Calculated properties

Σ9 (111)/(-1-15)[1-10] asymmetric tilt grain boundary in diamond-cubic Si | RPA (remark: not checked against measurements; a coarse k-mesh) | interfacial energy of the grain boundary 0.770 J m⁻²